DFT results

beta-silicon nitride (P6₃/m, No. 176), Cr substitutional on Si (Cr_Si) by r²SCAN → no. of unpaired e⁻ (charge +1) 1, no. of unpaired e⁻ (charge 0) 2, no. of unpaired e⁻ (charge -1) 3, no. of unpaired e⁻ (charge -2) 4, μ_Cr in the PAW sphere at defect charge state q = +1 1.06 μB, μ_Cr in the PAW sphere at defect charge state q = 0 1.77 μB